When the reaction Mo(PhEt)2 → C16H19Mo* + H* (by C-H scission; Mo(PhEt)2 = bis(ethylbenzene)molybdenum) at a full inhibitor layer of butanethiol (bound by BuSH → C4H9* + S* + ½ H2; 2.7 per nm²), less one molecule per cell, on bare W(110) (1.48 nm² cell, gas at 10 Pa) is calculated with transition-state theory on rev-vdW-DF2//r2SCAN+rVV10 (remark: not checked against measurements; a structure isn't fully relaxed; assumes that the H is carried off; with estimated vibrations), the log10 of the net rate per site in s⁻¹ at 150 °C, for this reaction in the absence of competing ones is 4.2, the log10 of the net rate per site in s⁻¹ at 250 °C, for this reaction in the absence of competing ones is 4.1 and the log10 of the net rate per site in s⁻¹ at 350 °C, for this reaction in the absence of competing ones is 4.0.
We ran transition-state theory on ωB97M-V//r2SCAN+rVV10 on the reaction O-H* + Si3H8 → O-SiH(SiH3)2* + H2 on a-Al₂O₃ with a surface OH coverage of 7.2 per nm² (1.11 nm² cell, gas at 10 Pa) (remark: r2SCAN+rVV10 missed its lab check on sticking probabilities; a higher saddle may lie on the way; includes a surface proton's move; one patch of a glass that a learned potential made; other bonds change too; the slab has a lower form) and found that its log10 of the net rate per site in s⁻¹ at 150 °C, for this reaction in the absence of competing ones is -4.9, its log10 of the net rate per site in s⁻¹ at 250 °C, for this reaction in the absence of competing ones is -4.3, its log10 of the net rate per site in s⁻¹ at 350 °C, for this reaction in the absence of competing ones is -3.9 and its log10 of the net rate per site in s⁻¹ at 450 °C, for this reaction in the absence of competing ones is -3.6.
We ran transition-state theory on optB88-vdW//r2SCAN+rVV10 on the reaction Ru(dmbd)(CO)3 → Ru(dmbd)(CO)2* + CO* (Ru(dmbd)(CO)3 = tricarbonyl(2,3-dimethylbutadiene)ruthenium) at a full inhibitor layer of trimethoxy(propyl)silane (bound by Si(nPr)(OMe)3 → SiC6H15O3* + ½ H2; 1.9 per nm²), less one molecule per cell, on bare Ru(0001) (1.57 nm² cell, gas at 10 Pa) (remark: not checked against measurements; from a constrained structure, not a true saddle; with estimated vibrations) and found that its log10 of the net rate per site in s⁻¹ at 150 °C, for this reaction in the absence of competing ones is 4.2, its log10 of the net rate per site in s⁻¹ at 250 °C, for this reaction in the absence of competing ones is 4.1 and its log10 of the net rate per site in s⁻¹ at 350 °C, for this reaction in the absence of competing ones is 4.1.
When the reaction OH* + PhPO3H2 → C6H6O3P* + H2O (PhPO3H2 = phenylphosphonic acid) on a-HfO₂ with a surface OH coverage of 6.7 per nm² (1.19 nm² cell, gas at 10 Pa) is calculated with transition-state theory on rev-vdW-DF2//r2SCAN+rVV10 (remark: this method missed its lab check on sticking probabilities; no saddle was found; one patch of a glass that a learned potential made; other bonds change too; with estimated vibrations), the log10 of the net rate per site in s⁻¹ at 150 °C, for this reaction in the absence of competing ones is 4.3, the log10 of the net rate per site in s⁻¹ at 250 °C, for this reaction in the absence of competing ones is 1.3, the log10 of the net rate per site in s⁻¹ at 350 °C, for this reaction in the absence of competing ones is 0.8 and the log10 of the net rate per site in s⁻¹ at 450 °C, for this reaction in the absence of competing ones is 0.8.